hydroxylated wurtzite ZnO(0001), with 5.6 bridging OH per nm², C atom (in C4H10Ga; bonded to 2 H, C and Ga; one of 2 alike) of reacted GaEt3 (split into C4H10Ga (on O) and C2H5 (on Zn)), coverage 0.92 per nm²
functional: PBEsol ΔSCF on r2SCAN+rVV10 geometries
remark: its lab check passed, but had no case like this; the slab has an unscreened polarization field; the slab's own field lowers the top's lines by roughly 0.2 eV against the substrate's; other products may be lower
EB(C 1s) (adsorbate-free surface E_vac = 0, calibrated to one experimental line): 287.00 eV

wurtzite Al0.67Sc0.33N(0001) sandwiched between short-circuited Co(0001) electrodes, 8 cation planes thick, ordered alloy with zigzag chains of the rarer cation, hcp Co strained to fit the film, abrupt single-domain model, planes counted from the interface that the polarization points away from
functional: r2SCAN+rVV10
remark: not checked against measurements; an electrode reconstructed
out-of-plane polar off-centering of cations relative to anions in cation plane 1: 0.51 Å
out-of-plane polar off-centering of cations relative to anions in cation plane 2: 0.50 Å
out-of-plane polar off-centering of cations relative to anions in cation plane 3: 0.51 Å
out-of-plane polar off-centering of cations relative to anions in cation plane 4: 0.51 Å
out-of-plane polar off-centering of cations relative to anions in cation plane 5: 0.51 Å
out-of-plane polar off-centering of cations relative to anions in cation plane 6: 0.51 Å

O vacancy decorated with 2 F atoms in the interfacial region of SiO2 on the polar faces of Al0.25Ga0.75N, a-SiO2, 1.0 Å from interface 1 on metal-polar Al0.25Ga0.75N(0001)
functional: HSE06 hybrid DFT
remark: one site in one model; one charge is only metastable; this method missed its lab check
Fermi level position above the Al0.25Ga0.75N VBM where the stable charge state changes between +1 and 0: -0.72 eV

amorphous gallium zinc oxide with an atomic Ga:Zn ratio of 2:1, O atom (bonded to 1 Ga and 2 Zn at 1.82 to 1.92 Å), quenched structure 4, no defects
functional: HSE06 on r2SCAN geometries
remark: such values missed their lab check; a learned potential made the glass; the sign means little, as η is near 1
¹⁷O quadrupole coupling C_Q (eQV_zz/h): 4.24 MHz

ZnTe (F-43m), cleavage on the (100) plane, cut between atomic planes 1.53 Å apart, with Zn outermost on one side and Te on the other
functional: r2SCAN+rVV10 on r2SCAN geometries
remark: not checked against measurements
critical stress σc for rigid cleavage, estimated at the r²SCAN peak-stress opening: 16.7 GPa

gaseous ZnEt(NCO), name: ethyl(isocyanato)zinc
functional: binary-encounter-Bethe (BEB) theory on G0W0 levels//ωB97X-D3(BJ)
remark: not checked against measurements
total ionisation cross section σ_ion for 100 eV electrons: 13.3 Å²
total ionisation cross section σ_ion for 200 eV electrons: 11.3 Å²
total ionisation cross section σ_ion for 500 eV electrons: 7.19 Å²
total ionisation cross section σ_ion for 1000 eV electrons: 4.55 Å²

aqueous oxidation of the Si-P bond of SiH2(OH)-PH2 (a cluster model of phosphorus-doped silicon) by H2O2 with HCl, multi-step oxidation pathway, 3 extra explicit waters, 1 mol L⁻¹ pre-associated etchant
functional: ωB97M-V/C-PCM//B3LYP-D4
remark: this method missed its lab check; the change with temperature is unreliable
log10 of the pseudo-first-order Eyring rate constant per bond in s⁻¹ at 80 °C and 1 mol/L preassociated etchant: -3.1

tungsten mononitride (Pm-3m, No. 221), Br at an interstitial site, Br pushes one N aside and takes its lattice position, Br2 atmosphere at 1 bar, barring compound formation
functional: r2SCAN meta-GGA
remark: not checked against measurements; the lowest interstitial has a host atom off its site, which may take a high barrier to reach; in the undisturbed crystal it would dissolve less, bind to vacancies much more strongly and perhaps move faster; the small cell strains the interstitial, raising its energy
base-10 logarithm of the solid solubility of bromine at 100 °C in atoms per matrix atom: -76.0
base-10 logarithm of the solid solubility of bromine at 400 °C in atoms per matrix atom: -43.9
base-10 logarithm of the solid solubility of bromine at 800 °C in atoms per matrix atom: -29.0

all-amorphous HfO2-on-In2O3 stack, O atom (bonded to 1 H at 1.03 Å and 3 In at 2.15 to 2.22 Å; bonded to the added H; 5.0 Å into the amorphous In2O3 from the interface) at N on O's site with added H (charge +6; 4.6 Å into the amorphous In2O3 from the interface) in a stack
functional: HSE06 ΔSCF
remark: atoms' shifts narrowly missed their lab check; one small model of the interface; includes a wider rearrangement of the stack; an unsure alignment; atoms move off their sites
O 1s core-level shift relative to the same atom in the defect-free structure: 1.64 eV

encounter complex for gas-phase conversion of Ga(C2H5)(CH3)2 and Al(CH3)3 into Ga(CH3)3 and Al(C2H5)(CH3)2 by ligand exchange, singlet spin state
functional: PW6B95-D3(BJ)//ωB97X-D3(BJ)
remark: not checked against measurements
H(298 K) − ΣH(free reactants, 298 K): -62.8 kJ/mol

elementary step MoOBr* + * → MoBr* + O* on Mo5Si3(110) with Si termination
functional: optB88-vdW//rev-vdW-DF2
remark: the same calculation in rev-vdW-DF2 missed its lab check; the saddle has no imaginary mode on a rigid slab
forward activation barrier from the adsorbed reactant: 0.34 eV

amorphous In-Ga oxide (In:Ga = 1:2), O atom (bonded to 1 In and 2 Ga at 1.83 to 2.12 Å) (the lower in coupling of 2 such), defect-free, quenched sample 3
functional: HSE06 on r2SCAN geometries
remark: such values missed their lab check; a learned potential made the glass
¹⁷O quadrupole coupling C_Q (eQV_zz/h): 4.66 MHz

the reaction Ir(hfac)(CO)2* → Ir(hfac)(CO)* + CO* on Ir(211) precovered with 7.7 O per nm², 1.82 nm² cell, hfac: hexafluoroacetylacetonate
functional: optB88-vdW//rev-vdW-DF2
remark: the same calculation in rev-vdW-DF2 missed its lab check on clean surfaces' barriers; the barrier may be far too high, as the path may not begin at the reactant's lowest pose
forward activation barrier from the adsorbed reactant: 0.90 eV
ETS relative to the gas-phase reactant: -0.74 eV

V_O with added N near the a-SiO2/a-InGaZnO4 interface, a-InGaZnO4 side of interface 2, d = 2.2 Å
functional: HISS
remark: one site in one model; a metastable level in HSE06; the glass itself may hold the carrier; the defect moves or rebonds away from this site; includes a wider rearrangement of the stack; an unsure charge correction; the same calculation in HSE06 missed its lab check
+3/+2 trap level above the valence band edge of amorphous InGaZnO4: 2.86 eV

ordered In0.25Al0.75P (P-43m, No. 215), Ru at an interstitial site, ordered alloy, chemical potentials referenced to the elemental phases
functional: HSE06 hybrid DFT
remark: a lower state may be missing; a hybrid suits this metal reservoir poorly; not checked against measurements
formation energy at the VBM for charge state -2: 6.29 eV

hafnium(IV) oxide, lattice O atom given an initial recoil energy, baddeleyite-type monoclinic cell, a < b < c, β = 99°, recoil atom bonded to 3 Hf, 192-atom supercell at 0 K, PKA direction [-0.48 0.21 1], 46° off the direction to a bonded neighbour, impact parameter 1.1 Å to the O atom 2.5 Å ahead, single trajectory, PKA energy 88.7 eV
functional: r2SCAN molecular dynamics
remark: the pseudopotentials are a few % off in the closest collision
distance between the recoiling atom and its original site 2.41 fs into the recoil: 0.78 Å
distance between the recoiling atom and its original site 3.82 fs into the recoil: 1.21 Å
distance between the recoiling atom and its original site 5.65 fs into the recoil: 1.76 Å
distance between the recoiling atom and its original site 8.3 fs into the recoil: 2.52 Å
distance between the recoiling atom and its original site 12.55 fs into the recoil: 3.15 Å
distance between the recoiling atom and its original site 18.33 fs into the recoil: 3.75 Å

MoSi2 (I4/mmm), Cd migration by the vacancy mechanism, on Si's site, paired with a vacancy of Si
functional: r2SCAN meta-GGA
remark: not checked against measurements; activation energies built on it missed their lab check
activation energy for migration within the (001) plane: 0.82 eV
Em (3D), upper bound: 1.78 eV
highest saddle-point energy for solute jumps, relative to the most stable solute–vacancy pair: 0.37 eV

indium gallium zinc oxide (R3m, No. 160), cleavage along the (0001) plane, cation-ordered R3m phase, cleaved between planes 1.96 Å apart, O-terminated on one side and Ga+O-terminated on the other
functional: r2SCAN meta-GGA
number of broken bonds per unit area: 10.5 per nm²
longitudinal modulus along the plane normal: 272 GPa

silicon(IV) oxide (P4_2/mnm, No. 136), rutile structure, uniaxial tensile stress along [001]
functional: r2SCAN meta-GGA
lateral strain normal to both the tensile axis and [100] at 15% elongation: -3.6 %

aluminium nitride, complex of a N monovacancy and Ge incorporated on the Al sublattice, spin magnetic moments of 1 and 0 μB in charge states +1 and 0, respectively
functional: r2SCAN meta-GGA
remark: such values missed their lab check
E(q = +1, Req of q = 0) − E(q = +1, Req of q = +1): 0.78 eV
Huang–Rhys factor in charge state +1, starting from the geometry of charge state 0: 16
effective phonon energy ħΩ in charge state +1, along the +1/0 configuration coordinate: 41 meV
E(q = 0, Req of q = +1) − E(q = 0, Req of q = 0): 0.81 eV
Huang–Rhys factor in charge state 0, starting from the geometry of charge state +1: 15
effective phonon energy ħΩ in charge state 0, along the +1/0 configuration coordinate: 44 meV

S diffusion toward the bulk at the Si-terminated NiSi2(111) surface, 2.0 S/nm², most stable site at depth ≤ 2.58 Å → most stable site at 2.58–5.16 Å depth
functional: RPBE on rescaled rev-vdW-DF2 geometries
remark: not checked against measurements; a host atom moved far off its site; metastable, as a structure with a displaced host atom lies lower; a whole plane shifted sideways, so it may depend on the slab's size; not the effective barrier, as the route passes a lower minimum that would trap the atom
energy of the saddle point relative to the starting site, without zero-point energy: 0.87 eV

aqueous conversion of [Pt(SO4)(OH)2(H2O)3] (octahedral, singlet, ligand bound by 1 sulfuryl O) to [Pt(HSO4)(OH)3(H2O)2] (octahedral, singlet, ligand bound by 1 sulfuryl O, protonated at sulfuryl O), balanced by liquid water; ligand, in any protonation state: sulfate
functional: ωB97M-V/SMD//B3LYP-D4 with no outer waters
remark: not checked against measurements
ΔG⦵ at 25 °C: 3.4 kJ/mol

added Au atom in a-Ta40W35Si25, initial guess: largest voids, structure relaxed, mean across sites
functional: PBEsol on r2SCAN geometries
remark: not checked against measurements; a learned potential made the glass; the glass settled further at some sites
formation energy in the Au-rich limit (bulk Au reference): 1.03 eV

O vacancy near the interface of a-HfO2 on ML WSe2, 3-coordinated site (all Hf) in amorphous HfO2, 2.0 Å away from interface 1
functional: HSE06+D3(BJ)
remark: one site in one model; one charge is only metastable; the defect moves or rebonds away from this site; includes a wider rearrangement of the stack; a lower structure may be missing; this method missed its lab check
trap level Et(+2/+1) measured from EV of the WSe2 monolayer: 2.08 eV
(+2/+1) defect level below EC of 1L WSe2: -0.33 eV
+2/+1 trap level above the valence band edge of amorphous HfO2: 4.44 eV
trap depth below the conduction band of amorphous HfO2, +2/+1 transition: 1.12 eV
trap level Et(+2/0) measured from EV of the WSe2 monolayer: 1.84 eV
(+2/0) defect level below EC of 1L WSe2: -0.09 eV

initially clean W(110) carrying 14.2 O per square nanometre, one impact of a neutral 15 eV Ar atom, incident along the normal, aimed at a point 0.1 Å from the middle of the widest gap between the top atoms, on a line that passes 1.47 Å from O 1.2 Å above the top and 1.59 Å from O 1.2 Å above the top, slab at 0 K, depths below the host's highest atom, negative above it
functional: r2SCAN molecular dynamics
remark: one trajectory, not a mean
kinetic energy of the substrate at t = 235.3 fs: 2.35 eV

gallium(III) antimonide, complex of a Sb monovacancy and Zn incorporated on the Ga sublattice, most stable geometry for each charge state
functional: DD-r2SCAN
remark: not checked against measurements
lowest eigenvalue of the elastic dipole tensor in charge state +2, with the Fermi level at the VBM (positive for lattice expansion): 7.3 eV
intermediate principal value of the force dipole tensor (elastic dipole, positive for dilation of the crystal) in the +2 charge state, EF at the valence band top: 9.7 eV
highest principal component of the elastic dipole tensor, P_max (charge state +2, Fermi level at the valence band maximum, positive for expansion of the host): 9.7 eV

CH3CCH2* → CH2CCH2* + H* on Hf/N-terminated HfN(100)
functional: harmonic transition-state theory on rev-vdW-DF2
remark: this method missed its lab check on barriers
log10 of the forward rate constant in s⁻¹ at 200 °C: 4.1
log10 of the forward rate constant in s⁻¹ at 300 °C: 5.5
log10 of the forward rate constant in s⁻¹ at 400 °C: 6.4
log10(k_rev/s⁻¹) at 300 °C, per site at unit coverages: 4.2

hydroxylated (-111) surface of monoclinic ZrO2 with 4.5 bridging OH groups per nm², band of the Zr-O stretch of O bonded to Mo and three Zr (mixed with the Mo-O stretch of O bonded to Mo and three Zr; Zr-O stretch of O bonded to Mo and Zr; one mode per cell) at the reacting site after the step O-H* + MoO2Cl2 → O-MoO2Cl* + HCl, A_cell = 1.3 nm²
functional: DFT (PBEsol)
remark: not checked against measurements; the product may have lower forms; less sure, as it couples to atoms that were held; rough, from few k-points
infrared band strength per cell, summed over the two in-plane axes: 85 km/mol

(0001) LaF3, ligand transfer F* + AlCl(CH3)2 → Cl* + AlF(CH3)2, which hands Cl to a top La atom (originally bonded to 9 F; already with 1 Cl in place of as many F), A = 1.33 nm² per surface cell
functional: r2SCAN+rVV10
remark: this method missed its lab check on barriers; a higher saddle may lie on the way; a lower path may exist; other bonds change too; the products lie above the transition state; the saddle covers only part of the step; the saddle may be that of another motion
forward activation barrier starting from the adsorbed reactant: 0.36 eV
TS energy relative to separated reactants: -1.49 eV

lanthanum–scandium co-doped tetragonal ZrO2 (P42/nmc), on 6.25% and 6.25% of cation sites respectively, with 3.12% of O sites vacant as compensation, stress-free, Zr28La2Sc2O62 SQS supercell, one configuration
functional: HSE06 on r2SCAN+rVV10 geometries
remark: not checked against measurements; the tetragonal cell is distorted, and is tetragonal only on average
calculated energy gap (counting any defect levels): 5.48 eV

gold (Fm-3m, No. 225), substitutional Ca atom
functional: PBEsol on r2SCAN geometries
remark: not checked against measurements
Ca defect formation energy (reference: elemental bulk Ca): -1.99 eV

a 3-atom Fe cluster on a free monolayer of MoS2, with one top S in 16 missing, lowest flat-lying form
functional: r2SCAN+rVV10
shortest Fe-Fe distance in the cluster: 2.28 Å
shortest distance to a surface S atom: 2.25 Å
qB(cluster): 1.14 e
ms of the cluster (Hirshfeld, net): 8.2 μ_B
E_adh (vs. isolated cluster at its as-adsorbed geometry, positive if bound): 5.77 eV